β-MoSi2 [P6222], interstitial Ti
functional: r²SCAN with HSE06 band edges
remark: an unsure finite-size correction; a lower state may be missing; such peaks were too low in GaN; this method missed its lab check on levels
emission peak if radiative (hole capture at charge +1): 0.19 eV

tetragonal HfO₂, magnesium substituting for hafnium (Mg_{Hf})
functional: r²SCAN with HSE06 band edges
remark: such peaks were too low in GaN
emission peak if radiative (electron capture at charge +2): 1.35 eV

cristobalite-like GeSe₂ [I4̄2d, #122], carbon substituting for selenium (C_{Se})
functional: r²SCAN+rVV10 with HSE06 band edges
remark: such peaks were too low in GaN
emission peak if radiative (hole capture at charge -2): 1.17 eV

sinoite (Si₂ON₂), sulfur substituting for nitrogen (S_{N})
functional: r²SCAN with HSE06 band edges
remark: such peaks were too low in GaN; this method missed its lab check on levels
emission peak if radiative (hole capture at charge -1): 2.19 eV

4H-SiC, gadolinium substituting for silicon (Gd_{Si}), substitutional site 2a, coordination number 4 with C ligands, mean bond length at the site 1.88 Å
functional: r²SCAN with HSE06 band edges
remark: such peaks were too low in GaN; this method missed its lab check on levels
emission peak if radiative (electron capture at charge 0): 1.74 eV

In3AlAs4 [P-43m], Ni on Al's site, an ordered alloy
functional: r²SCAN+rVV10 with HSE06 band edges
remark: such peaks were too low in GaN; this method missed its lab check on levels
emission peak if radiative (hole capture at charge -1): 0.44 eV

bixbyite Sc₂O₃, copper substituting for scandium (Cu_{Sc}), substitutional site 8a, coordination number 6 with O ligands, mean bond length at the site 2.12 Å
functional: r²SCAN with HSE06 band edges
remark: such peaks were too low in GaN; this method missed its lab check on levels
emission peak if radiative (electron capture at charge 0): 2.46 eV

zinc-blende AlP [F-43m], Ta on Al's site
functional: r²SCAN with HSE06 band edges
remark: such peaks were too low in GaN
emission peak if radiative (hole capture at charge 0): 1.21 eV

2H-WSe2 [P63/mmc], H on Se's site
functional: r²SCAN+rVV10 with HSE06 band edges
remark: such peaks were too low in GaN; this method missed its lab check on levels
emission peak if radiative (hole capture at charge -1): 0.84 eV

Al₇BN₈ [Cm, #8], tantalum substituting for boron (Ta_{B}), chemically ordered alloy
functional: r²SCAN with HSE06 band edges
remark: such peaks were too low in GaN
emission peak if radiative (hole capture at charge +1): 2.31 eV

beta-Si₃N₄, erbium substituting for silicon (Er_{Si})
functional: r²SCAN with HSE06 band edges
remark: such peaks were too low in GaN; this method missed its lab check on levels
emission peak if radiative (electron capture at charge 0): 2.80 eV

ScAl₇N₈ [Cm, #8], zinc substituting for scandium (Zn_{Sc}), chemically ordered alloy
functional: r²SCAN with HSE06 band edges + a polaron self-interaction correction
remark: such peaks were too low in GaN; this method missed its lab check on levels
emission peak if radiative (electron capture at charge 0): 3.38 eV

InAl₇N₈ [Cm, #8], interstitial phosphorus atom (Pᵢ), chemically ordered alloy
functional: r²SCAN with HSE06 band edges
remark: a lower state may be missing; such peaks were too low in GaN
emission peak if radiative (hole capture at charge 0): 1.57 eV

zinc blende GeSi, tantalum substituting for germanium (Ta_{Ge})
functional: r²SCAN with HSE06 band edges
remark: such peaks were too low in GaN
emission peak if radiative (hole capture at charge -1): 0.47 eV

GeAsSe [Pnna, #52], interstitial oxygen atom (Oᵢ)
functional: r²SCAN+rVV10 with HSE06 band edges
remark: a lower state may be missing; such peaks were too low in GaN
emission peak if radiative (hole capture at charge -2): 0.86 eV

GaP, interstitial aluminum atom (Alᵢ)
functional: r²SCAN with HSE06 band edges
remark: a lower state may be missing; an unsure finite-size correction; such peaks were too low in GaN
emission peak if radiative (electron capture at charge +3): 1.50 eV

cubic Y2O3 [Ia-3], interstitial Zn
functional: r²SCAN with HSE06 band edges
remark: a lower state may be missing; such peaks were too low in GaN
emission peak if radiative (hole capture at charge 0): 2.77 eV

alpha-AlF3 [R-3c], Be on Al's site
functional: r²SCAN with HSE06 band edges + a polaron self-interaction correction
remark: such peaks were too low in GaN; this method missed its lab check on levels
emission peak if radiative (electron capture at charge 0): 4.66 eV

monoclinic Ga₂O₃, zinc substituting for gallium (Zn_{Ga}), Wyckoff position 4i, 4-fold coordinated by O, average bond length 1.85 Å
functional: r²SCAN with HSE06 band edges + a polaron self-interaction correction
remark: such peaks were too low in GaN; this method missed its lab check on levels
emission peak if radiative (electron capture at charge 0): 1.64 eV

molybdenite (MoS₂) [P6₃/mmc, #194], silicon substituting for sulfur (Si_{S})
functional: r²SCAN+rVV10 with HSE06 band edges
remark: such peaks were too low in GaN
emission peak if radiative (hole capture at charge -2): 1.00 eV

monoclinic ZrO₂, nickel substituting for zirconium (Ni_{Zr})
functional: r²SCAN with HSE06 band edges
remark: such peaks were too low in GaN; this method missed its lab check on levels
emission peak if radiative (electron capture at charge -1): 2.31 eV

FeSi-type RuSi, interstitial zinc atom (Znᵢ)
functional: r²SCAN with HSE06 band edges
remark: an unsure finite-size correction; a lower state may be missing; such peaks were too low in GaN; this method missed its lab check on levels
emission peak if radiative (hole capture at charge +1): 0.36 eV

ZnInGaO₄ [R3m, #160], cobalt substituting for gallium (Co_{Ga})
functional: r²SCAN with HSE06 band edges
remark: such peaks were too low in GaN; this method missed its lab check on levels
emission peak if radiative (electron capture at charge +1): 0.78 eV

B-Nb2O5 [C2/c], interstitial P
functional: r²SCAN with HSE06 band edges
remark: a lower state may be missing; an unsure finite-size correction; such peaks were too low in GaN
emission peak if radiative (hole capture at charge +4): 2.16 eV